Simulation summary

Q: What does r2SCAN+D3(BJ) give for In4S2Se3Te (Pm)?
A: The E_onset (α = 10 μm⁻¹) is 2.205 eV, the reflectance R at λ = 589 nm is 30.11 %, the refractive index at 589 nm is 3.382, the optical constant k at λ = 589 nm is 0.393, the refractive index at 193 nm is 1.956 and the optical constant k at λ = 193 nm is 1.936.

In the lab, PbZrO3 (Pbam) shows a refractive index of 2.2 (at 589 nm, greatest principal value).
Q: What does HSE give for rhombohedral lead(II) zirconate (#167)?
A: The E_onset (α = 10 μm⁻¹) is 4.327 eV, the reflectance R at λ = 589 nm is 16.13 %, the refractive index at 589 nm is 2.342, the optical constant k at λ = 589 nm is 0.000, the refractive index at 193 nm is 2.883 and the optical constant k at λ = 193 nm is 1.520.